Relaxed structures from a DFT study of ZrCl4 adsorbed on fluorinated α-Al2O3(0001), with 5.1 terminal F and 5.1 bridging F per nm²

They can include metastable forms and reference structures, such as a clean host or a free molecule. Learned potentials proposed many of the starting structures, and made any amorphous part.

A slab (Al56Cl4F28O70Zr), relaxed in r2SCAN+rVV10 with the first 42 atoms held:
159
Lattice="12.5758 0 0 -6.2879 10.891 0 0 0 32" pbc="T T F"
F 8.126 1.446 5.001
F 3.639 3.002 5.001
F -0.848 4.56 5
F 7.23 6.113 5.001
F 2.74 7.672 5
F -1.755 9.225 5
F 6.331 10.783 5
Al 0.031 0.167 6.603
Al 8.114 1.724 6.604
Al 3.624 3.28 6.603
Al -0.867 4.836 6.604
Al 7.217 6.391 6.604
Al 2.726 7.947 6.604
Al -1.766 9.503 6.603
F 8.436 0.029 7.319
F 3.944 1.585 7.319
F -0.547 3.14 7.318
F 7.538 4.697 7.318
F 3.046 6.253 7.318
F -1.444 7.808 7.318
F 6.639 9.364 7.318
O 11.106 0.622 7.385
O 1.325 1.072 7.357
O 6.614 2.178 7.385
O 9.409 2.628 7.357
O 2.123 3.734 7.385
O 4.918 4.184 7.357
O -2.368 5.29 7.385
O 0.427 5.74 7.357
O 5.716 6.846 7.385
O -4.065 7.295 7.357
O 1.225 8.402 7.385
O 4.02 8.852 7.357
O -3.267 9.957 7.385
O -0.472 10.407 7.357
Al 5.508 1.033 8.221
Al 1.017 2.589 8.221
Al 9.102 4.145 8.221
Al 4.61 5.701 8.221
Al 0.118 7.257 8.221
Al -4.372 8.813 8.221
Al 3.712 10.369 8.221
Al 2.664 0.47 8.542
Al 10.748 2.027 8.541
Al 6.256 3.583 8.542
Al 1.762 5.137 8.544
Al -2.727 6.693 8.543
Al 5.358 8.249 8.54
Al 0.866 9.804 8.543
O 4.29 0.109 9.47
O 6.813 0.525 9.487
O 9.612 0.9 9.466
O -0.201 1.666 9.47
O 2.322 2.082 9.489
O 5.118 2.456 9.467
O 7.883 3.22 9.465
O 10.408 3.635 9.488
O 0.625 4.011 9.472
O 3.389 4.778 9.468
O 5.913 5.195 9.484
O 8.714 5.567 9.464
O -1.101 6.334 9.469
O 1.423 6.749 9.488
O 4.22 7.124 9.466
O 6.983 7.893 9.461
O -3.066 8.309 9.486
O -0.271 8.679 9.47
O 2.493 9.445 9.467
O 5.017 9.861 9.488
O -4.76 10.237 9.468
Al 0.016 0.009 10.294
Al 8.101 1.566 10.288
Al 3.607 3.123 10.294
Al -0.888 4.679 10.304
Al 7.202 6.237 10.293
Al 2.708 7.788 10.293
Al -1.781 9.342 10.3
Al 5.375 1.03 10.819
Al 0.881 2.587 10.823
Al 8.969 4.144 10.824
Al 4.48 5.7 10.819
Al -0.021 7.251 10.827
Al -4.501 8.811 10.817
Al 3.582 10.364 10.817
O 8.356 0.14 11.642
O 11.157 0.513 11.627
O 6.661 2.073 11.625
O 2.168 3.625 11.632
O 4.693 4.042 11.648
O 7.448 4.808 11.626
O -2.311 5.173 11.625
O 5.765 6.738 11.628
O 8.287 7.164 11.631
O 1.271 8.293 11.631
O 3.798 8.708 11.649
O 6.564 9.476 11.648
O -3.217 9.853 11.636
O 1.106 0.931 11.654
O 3.866 1.694 11.656
O 9.188 2.488 11.654
O -0.629 3.247 11.667
O 0.205 5.595 11.654
O 2.968 6.363 11.652
O -1.531 7.913 11.662
O -0.693 10.265 11.653
Al 2.732 0.57 12.584
Al 10.811 2.119 12.587
Al 6.327 3.694 12.567
Al 1.827 5.239 12.578
Al -2.685 6.774 12.606
Al 5.432 8.343 12.571
Al 0.937 9.906 12.572
Al 12.465 0.002 12.885
Al 7.967 1.57 12.875
Al 3.476 3.12 12.888
Al -1.031 4.67 12.903
Al 7.092 6.224 12.889
Al 2.581 7.785 12.887
Al -1.912 9.336 12.895
O 6.873 0.422 13.727
O 2.372 1.977 13.743
O 5.964 5.091 13.728
F 8.668 5.702 13.685
O 1.476 6.646 13.738
O -3.019 8.207 13.746
O 5.072 9.749 13.726
F 9.546 0.998 13.767
O -0.423 1.511 13.767
F 5.038 2.572 13.803
O 7.652 3.091 13.753
O 10.454 3.524 13.776
F 0.549 4.122 13.813
O 3.169 4.634 13.764
O -1.314 6.189 13.77
F 4.143 7.237 13.809
O 6.765 7.742 13.759
F -0.343 8.795 13.813
O 2.275 9.301 13.762
F -4.834 10.346 13.81
O -2.208 10.859 13.777
Al 5.378 0.887 14.499
Al 0.865 2.429 14.511
Al 4.466 5.544 14.506
Al -0.026 7.099 14.513
Al -4.524 8.644 14.519
Al 3.575 10.208 14.499
Al 8.972 3.788 14.685
F 8.972 2.437 15.916
F 5.487 1.23 16.096
F 0.813 2.689 16.121
F 4.459 5.792 16.118
F -0.046 7.354 16.124
F -4.547 8.909 16.128
F 3.602 10.482 16.106
Cl 8.758 5.119 16.41
Zr 8.227 2.811 17.855
Cl 6.151 3.735 18.262
Cl 7.923 0.585 18.373
Cl 9.731 3.521 19.456

A slab (Al56Cl4F28O70Zr), relaxed in r2SCAN+rVV10 with the first 42 atoms held:
159
Lattice="12.5758 0 0 -6.2879 10.891 0 0 0 32" pbc="T T F"
F 8.126 1.446 5.001
F 3.639 3.002 5.001
F -0.848 4.56 5
F 7.23 6.113 5.001
F 2.74 7.672 5
F -1.755 9.225 5
F 6.331 10.783 5
Al 0.031 0.167 6.603
Al 8.114 1.724 6.604
Al 3.624 3.28 6.603
Al -0.867 4.836 6.604
Al 7.217 6.391 6.604
Al 2.726 7.947 6.604
Al -1.766 9.503 6.603
F 8.436 0.029 7.319
F 3.944 1.585 7.319
F -0.547 3.14 7.318
F 7.538 4.697 7.318
F 3.046 6.253 7.318
F -1.444 7.808 7.318
F 6.639 9.364 7.318
O 11.106 0.622 7.385
O 1.325 1.072 7.357
O 6.614 2.178 7.385
O 9.409 2.628 7.357
O 2.123 3.734 7.385
O 4.918 4.184 7.357
O -2.368 5.29 7.385
O 0.427 5.74 7.357
O 5.716 6.846 7.385
O -4.065 7.295 7.357
O 1.225 8.402 7.385
O 4.02 8.852 7.357
O -3.267 9.957 7.385
O -0.472 10.407 7.357
Al 5.508 1.033 8.221
Al 1.017 2.589 8.221
Al 9.102 4.145 8.221
Al 4.61 5.701 8.221
Al 0.118 7.257 8.221
Al -4.372 8.813 8.221
Al 3.712 10.369 8.221
Al 2.661 0.47 8.546
Al 10.745 2.025 8.546
Al 6.258 3.582 8.541
Al 1.764 5.136 8.537
Al -2.728 6.693 8.545
Al 5.361 8.251 8.541
Al 0.865 9.807 8.541
O 4.288 0.106 9.466
O 6.814 0.522 9.486
O 9.609 0.9 9.471
O -0.204 1.666 9.472
O 2.319 2.081 9.482
O 5.122 2.454 9.46
O 7.885 3.226 9.466
O 10.407 3.641 9.494
O 0.627 4.012 9.468
O 3.39 4.781 9.452
O 5.92 5.199 9.482
O 8.717 5.57 9.475
O -1.102 6.331 9.473
O 1.421 6.746 9.481
O 4.225 7.127 9.461
O 6.986 7.891 9.473
O -3.069 8.306 9.492
O -0.274 8.677 9.466
O 2.494 9.445 9.466
O 5.018 9.861 9.492
O -4.765 10.234 9.477
Al 0.01 0.013 10.309
Al 8.095 1.571 10.304
Al 3.61 3.125 10.283
Al -0.88 4.673 10.302
Al 7.204 6.232 10.3
Al 2.709 7.786 10.273
Al -1.783 9.346 10.293
Al 5.378 1.034 10.822
Al 0.882 2.579 10.822
Al 8.97 4.142 10.831
Al 4.492 5.7 10.807
Al -0.019 7.252 10.812
Al -4.514 8.813 10.829
Al 3.581 10.368 10.824
O 11.158 0.513 11.631
O 3.853 1.689 11.621
O 6.684 2.061 11.612
O 2.173 3.619 11.615
O 4.696 4.054 11.612
O 2.973 6.36 11.617
O 5.768 6.744 11.629
O 1.27 8.289 11.61
O -3.227 9.852 11.645
O -0.702 10.262 11.647
O 8.357 0.133 11.654
O 1.1 0.927 11.659
O 9.194 2.487 11.653
O -0.626 3.25 11.662
O 7.458 4.805 11.658
O -2.317 5.191 11.658
O 0.203 5.596 11.652
O 8.291 7.159 11.662
O -1.526 7.916 11.661
O 3.799 8.71 11.654
O 6.549 9.473 11.681
Al 1.854 5.219 12.537
Al 2.736 0.583 12.581
Al 10.802 2.119 12.597
Al 6.307 3.659 12.593
Al -2.661 6.8 12.592
Al 5.411 8.348 12.607
Al 0.926 9.909 12.56
Al 2.596 7.772 12.845
Al 12.437 0.005 12.911
Al 7.969 1.549 12.909
Al 3.506 3.108 12.872
Al -1.003 4.674 12.905
Al 7.068 6.228 12.888
Al -1.922 9.362 12.892
F 5.086 2.606 13.628
O 6.844 0.412 13.742
O 2.381 1.984 13.727
O 3.176 4.624 13.735
O 5.976 5.091 13.736
O 1.512 6.612 13.686
O 2.229 9.253 13.747
F 9.571 0.996 13.769
O -0.416 1.526 13.776
O 7.678 3.073 13.764
O 10.463 3.54 13.751
F 0.559 4.124 13.815
F 8.65 5.69 13.813
O -1.283 6.198 13.819
F 4.16 7.206 13.77
O 6.76 7.747 13.776
O -3.011 8.205 13.751
F -0.345 8.771 13.772
O 5.014 9.78 13.781
F -4.856 10.346 13.834
O -2.21 10.874 13.784
Al 0.052 7.126 14.44
Al 0.886 2.436 14.506
Al 8.954 3.985 14.516
Al 4.468 5.5 14.51
Al -4.521 8.657 14.517
Al 3.481 10.111 14.625
Al 5.386 0.794 14.677
F 2.424 10.877 15.826
F 5.26 1.89 15.908
F 0.545 7.6 15.986
F 0.845 2.68 16.119
F 8.972 4.265 16.124
F 4.426 5.713 16.126
F -4.526 8.901 16.131
Cl 3.797 8.656 16.429
Cl -0.77 10.05 16.489
Zr 1.507 9.419 17.245
Cl 8.069 0.242 18.759
Cl 1.408 7.748 18.844

A slab (Al56Cl4F28O70Zr), relaxed in r2SCAN+rVV10 with the first 42 atoms held:
159
Lattice="12.5758 0 0 -6.2879 10.891 0 0 0 32" pbc="T T F"
F 8.126 1.446 5.001
F 3.639 3.002 5.001
F -0.848 4.56 5
F 7.23 6.113 5.001
F 2.74 7.672 5
F -1.755 9.225 5
F 6.331 10.783 5
Al 0.031 0.167 6.603
Al 8.114 1.724 6.604
Al 3.624 3.28 6.603
Al -0.867 4.836 6.604
Al 7.217 6.391 6.604
Al 2.726 7.947 6.604
Al -1.766 9.503 6.603
F 8.436 0.029 7.319
F 3.944 1.585 7.319
F -0.547 3.14 7.318
F 7.538 4.697 7.318
F 3.046 6.253 7.318
F -1.444 7.808 7.318
F 6.639 9.364 7.318
O 11.106 0.622 7.385
O 1.325 1.072 7.357
O 6.614 2.178 7.385
O 9.409 2.628 7.357
O 2.123 3.734 7.385
O 4.918 4.184 7.357
O -2.368 5.29 7.385
O 0.427 5.74 7.357
O 5.716 6.846 7.385
O -4.065 7.295 7.357
O 1.225 8.402 7.385
O 4.02 8.852 7.357
O -3.267 9.957 7.385
O -0.472 10.407 7.357
Al 5.508 1.033 8.221
Al 1.017 2.589 8.221
Al 9.102 4.145 8.221
Al 4.61 5.701 8.221
Al 0.118 7.257 8.221
Al -4.372 8.813 8.221
Al 3.712 10.369 8.221
Al 2.663 0.47 8.543
Al 10.747 2.026 8.543
Al 6.256 3.582 8.544
Al 1.763 5.137 8.544
Al -2.727 6.693 8.543
Al 5.358 8.249 8.541
Al 0.865 9.805 8.544
O 4.29 0.11 9.47
O 6.813 0.527 9.49
O 9.611 0.9 9.469
O -0.202 1.665 9.47
O 2.322 2.082 9.49
O 5.12 2.456 9.47
O 7.884 3.218 9.469
O 10.407 3.634 9.488
O 0.626 4.011 9.47
O 3.39 4.777 9.469
O 5.913 5.195 9.484
O 8.713 5.566 9.463
O -1.1 6.334 9.467
O 1.423 6.748 9.487
O 4.22 7.124 9.466
O 6.982 7.893 9.461
O -3.066 8.308 9.485
O -0.271 8.68 9.469
O 2.492 9.446 9.468
O 5.016 9.862 9.489
O -4.761 10.237 9.468
Al 0.015 0.01 10.296
Al 8.101 1.565 10.297
Al 3.608 3.122 10.296
Al -0.888 4.679 10.3
Al 7.202 6.236 10.291
Al 2.708 7.788 10.292
Al -1.782 9.343 10.299
Al 5.377 1.031 10.822
Al 0.883 2.586 10.823
Al 8.969 4.143 10.825
Al 4.48 5.697 10.82
Al -0.021 7.252 10.825
Al -4.503 8.811 10.817
Al 3.581 10.365 10.821
O 11.155 0.515 11.63
O 6.663 2.073 11.638
O 2.17 3.624 11.632
O 7.448 4.804 11.629
O -2.309 5.176 11.619
O 5.763 6.737 11.628
O 8.285 7.163 11.628
O 1.27 8.293 11.628
O 3.797 8.707 11.648
O 6.563 9.476 11.649
O -3.219 9.852 11.632
O 8.357 0.142 11.65
O 1.104 0.931 11.656
O 3.867 1.695 11.657
O 9.189 2.488 11.663
O -0.626 3.248 11.663
O 4.696 4.041 11.652
O 0.206 5.596 11.652
O 2.968 6.362 11.651
O -1.531 7.913 11.659
O -0.694 10.265 11.653
Al 2.731 0.569 12.584
Al 10.815 2.126 12.589
Al 6.33 3.691 12.578
Al 1.829 5.237 12.578
Al -2.684 6.776 12.6
Al 5.431 8.344 12.572
Al 0.933 9.906 12.576
Al 12.462 0.003 12.888
Al 7.969 1.569 12.894
Al 3.478 3.118 12.891
Al -1.022 4.678 12.895
Al 7.089 6.225 12.884
Al 2.579 7.783 12.884
Al -1.916 9.335 12.892
O 6.866 0.423 13.738
O 2.37 1.978 13.744
O 5.968 5.092 13.734
F 8.667 5.697 13.672
O 1.475 6.644 13.734
O -3.022 8.204 13.742
O 5.07 9.748 13.727
F 9.542 0.988 13.797
O -0.424 1.515 13.769
F 5.043 2.571 13.81
O 7.667 3.091 13.777
O 10.458 3.539 13.763
F 0.553 4.125 13.807
O 3.171 4.634 13.763
O -1.314 6.191 13.769
F 4.142 7.237 13.809
O 6.764 7.74 13.757
F -0.346 8.796 13.809
O 2.268 9.296 13.756
F -4.839 10.344 13.816
O -2.216 10.855 13.768
Al 5.364 0.877 14.512
Al 0.864 2.432 14.512
Al 4.466 5.545 14.507
Al -0.024 7.102 14.511
Al -4.525 8.642 14.519
Al 3.57 10.184 14.509
Al 8.982 3.848 14.667
F 8.829 5.026 15.94
F 5.377 1.167 16.118
F 0.805 2.708 16.119
F 4.453 5.786 16.119
F -0.031 7.365 16.12
F -4.543 8.879 16.132
F 3.577 10.342 16.13
Cl 9.178 2.386 16.444
Zr 8.909 4.351 18.056
Cl 6.862 5.377 18.369
Cl -1.894 5.793 18.387
Cl 9.049 2.872 19.835
